{"formula": "MgF₂", "sg": "I4/m, #87", "observed": "MgF2 (rutile, P42/mnm): electronic permittivity 1.9", "xc": "DFT (r2SCAN)", "optical dielectric constant": 1.76}
{"formula": "HgPdPt₃S₅", "sg": "C2, #5", "xc": "DFT (r2SCAN)", "optical dielectric constant": 12.44}